At the DFT-r2SCAN level, a (10-10) slab of hexagonal Y3CBi in P6_3/mmc (11.7 Å film) shows a theoretical Eg of 0.00 eV. According to DFT-HSE06, a (010) slab of orthorhombic In2AlNP2 in Imm2 (3.9 Å film) has a theoretical Eg of 1.35 eV. According to AM05, monoclinic Ba3Ag2Sn2 in C2/m has a theoretical Eg of 0.00 eV. At the HSE03 level, the (010) surface of BaCoTaO5 in C2/c (9.5 Å film) shows a theoretical Eg of 2.31 eV. According to HSEsol, a (001) slab of orthorhombic WRh3 in Pmmn (9.5 Å film) has a theoretical Eg of 0.00 eV. At the DFT-HSE06 level, LaCeIr2Ga6 in Amm2 shows a theoretical Eg of 0.00 eV. According to DFT-PBEsol, a (11-20) slab of trigonal B4P3As in P3m1 (4.8 Å film) (remark: doubtful: the gap is so narrow that the bands may be crossed or inverted) has a theoretical Eg of 0.14 eV. According to DFT-PBEsol, orthorhombic Sn5GeSi6C4 in Fmm2 has a theoretical Eg of 0.00 eV. At the HISS level, a (101) slab of tetragonal Mn3B2 in P4/mbm (6.4 Å film) shows a theoretical Eg of 0.00 eV. At the HSE12 level, triclinic Ga2AlAsSb2 in P1 shows a theoretical Eg of 1.25 eV. According to HISS, a (001) slab of monoclinic sodium hexafluoroscandate (12.2 Å film) has a theoretical Eg of 9.25 eV. According to HSE06+D3(BJ), CaSn2S5 in Pmmn has a theoretical Eg of 2.21 eV.